Formula, Symmetry, Case, Theory, Remark, Result
the reaction MoH2* + H* → MoH* + H2* on Si-terminated Mo3Si(110), -, -, harmonic transition-state theory on optB88-vdW//rev-vdW-DF2, the same calculation in rev-vdW-DF2 missed its lab check on barriers, "log10 of the forward rate constant in s⁻¹ (200 °C, per site at unit coverages) 11.8; log10 of the forward rate constant in s⁻¹ (300 °C, per site at unit coverages) 12.1; log10 of the forward rate constant in s⁻¹ (400 °C, per site at unit coverages) 12.3; log10 of the backward rate constant in s⁻¹ (300 °C, per site at unit coverages) 11.7"
gas-phase reaction SiMe3(NEt2) + NH3 → SiMe3(NH2) + HNEt2, -, -, CCSD(T)//PBE0-D3(BJ), not checked against measurements; the barrier from the reactants' complex may be much higher, "activation enthalpy at 298 K (one step, from separated reactants) 140.4 kJ/mol"
rock-salt ZrN, Fm-3m, "vanadium (V, which isn't a vacancy) on Zr's site", DFT-r2SCAN, not checked against measurements, relaxation volume -4.0 Å³; local moment on the solute 2.0 μB; change in the total moment from the defect 1.9 μB; slope of the formation energy with tensile biaxial strain in the (001) plane 104 meV/%; slope of the formation energy with tensile strain under uniaxial stress along [100] 43 meV/%
amorphous InGaZnO4 of low density (5.24 g/cm³), -, "O atom (bonded to 1 In and 2 Ga; 3.94 Å from the defect) at an O vacancy (charge 0; the missing O was bonded to 1 In, 1 Ga and 1 Zn; nearest metals Ga at 1.5 Å, In at 1.9 Å, Zn at 3.0 Å, Zn at 3.4 Å and Zn at 3.7 Å)", LAK on r²SCAN geometries, such values missed their lab check; a learned potential made the glass, quadrupole coupling C_Q of ¹⁷O 3.78 MHz
5-layer stack of WSe2 in AbA CaC AbA CaC AcA stacking, -, "atomic planes listed from the bottom, A/B/C for anions and a/b/c for cations", DFT (LDA), not checked against measurements, mean electrostatic potential at layer 2's atoms minus layer 1's (from the bottom) 75.9 mV; mean electrostatic potential at layer 3's atoms minus layer 2's (from the bottom) -60.9 mV; mean electrostatic potential at layer 4's atoms minus layer 3's (from the bottom) 61.8 mV; mean electrostatic potential at layer 5's atoms minus layer 4's (from the bottom) -12.1 mV
bare (001)-oriented monoclinic WO3 surface, -, "ordered monolayer of the phosphonic acid C12H27O3P (R-PO(OH)2 → RPO3H* + H*, R = dodecyl, H* on a surface anion)", rev-vdW-DF2, "this kind of calculation missed its lab check; at one density or more, protons moved, so the layer isn't quite the equation's product", packing density with the lowest energy per molecule (out of 1.84 and 3.69) 1.84 molecules/nm²
Si(110)/SiO2/HfO2 stack, -, Si atom (bonded to 1 H at 1.49 Å and 3 Si at 2.33 to 2.35 Å; 0.7 Å into the Si from the Si/SiO2 interface at the channel's upper face) in a stack, HSE06 ΔSCF, atoms' shifts narrowly missed their lab check; one small model of the interface; the frozen core made Si's shifts 12% too large in test molecules, core-level Si 2p binding-energy shift (relative to the mean line inside the Si) -0.02 eV
H_i near the m-HfO2(001)/a-SiO2 interface, -, "6.3 Å inside a-SiO2 from interface 1, coordinated by 1 O (q = +1) or 1 Si (q = -1)", DFT-HSE06, one site in one model; its depth differs with its charge; this method missed its lab check, effective correlation energy U (charge 0) -1.27 eV
reaction Mo(CH3NCH2)(N(CH3)2)* → Mo(N(CH3)2)* + CH3NCH2* on Si-terminated tetragonal MoSi2(112), -, -, optB88-vdW//rev-vdW-DF2, this method puts whole depositions too far uphill, reaction energy (each species adsorbed separately) 0.47 eV
amorphous In-Ga-Zn oxide (In:Ga:Zn = 1:1:2), -, "O atom (bonded to 2 In, 1 Ga and 1 Zn; to 2 In and 1 Ga without the defect; 2.70 Å from the defect) at an O vacancy holding two H (charge 0; as two H on metals; the missing O was bonded to 1 In and 3 Zn; nearest metals Zn at 1.8 Å, In at 2.1 Å, Zn at 2.1 Å, Zn at 2.6 Å and Zn at 3.5 Å)", HSE06 on r²SCAN geometries, such values missed their lab check; a learned potential made the glass, quadrupole coupling C_Q of ¹⁷O 4.93 MHz
gas-phase dissociative ionization e⁻ + AlCl2(NEtMe) → AlCl(NEtMe)⁺ (rearranged) + Cl + 2 e⁻, -, -, PBE0-D3(BJ)//ωB97X-D3(BJ), not checked against measurements, thermochemical threshold energy at 0 K 11.59 eV
isolated neutral Zn–Hg diatomic system, -, "lowest electronic state found, head-on collision, vs. center-of-mass energy", scalar-relativistic r²SCAN, not checked against measurements, distance of closest approach (at 1 eV) 2.201 Å; distance of closest approach (at 3 eV) 1.964 Å; distance of closest approach (at 10 eV) 1.688 Å; distance of closest approach (at 30 eV) 1.432 Å; distance of closest approach (at 100 eV) 1.155 Å; distance of closest approach (at 300 eV) 0.908 Å
Se + SiH3 dissociation channel of the isolated Se(SiH3) molecule, -, -, r²SCAN-D4//ωB97X-D3(BJ), not checked against measurements, bond dissociation energy at 0 K 3.15 eV
"the aqueous conversion of [Pd(SO4)(H2O)3] (square planar, singlet, ligand bound by 1 sulfuryl O) to [Pd(SO4)(H2O)2] (square planar, singlet, ligand bound by 2 sulfuryl O)", -, "balanced by liquid water; ligand, in any protonation state: sulfate", ωB97M-V/SMD//B3LYP-D4 with no outer waters, not checked against measurements, standard Gibbs energy change at 25 °C -2.5 kJ/mol
zirconium silicide ZrSi, Cmcm, silicon antisite on the zirconium site, PBEsol + dilute-defect thermodynamics with r²SCAN vibrations, not checked against measurements, log10 of the equilibrium concentration per lattice site at 400 °C (stoichiometric crystal) -20.2; log10 of the equilibrium concentration per lattice site at 400 °C (0.2 at.% excess Si) -2.7; log10 of the equilibrium concentration per lattice site at 400 °C (0.2 at.% excess Zr) -50.9
amorphous Si3N4 with 4.3×10¹⁴ cm⁻² NH2 and 4.3×10¹⁴ cm⁻² NH, -, "tricarbonyl(cycloheptatriene)molybdenum adsorbed on a full inhibitor layer of acetic acid (bound by AcOH + NH2* → C2H3O2* + NH3; 4.3 per nm²), less one molecule per cell,, 1.16 nm² surface unit cell, gas-phase pressure of 10 Pa", transition-state theory on rev-vdW-DF2//r²SCAN+rVV10, not checked against measurements; one patch of a glass that a learned potential made; the slab has a lower form; with estimated vibrations, "log10 of the equilibrium fractional coverage by the intact molecule, ignoring reactions (250 °C) -7.7"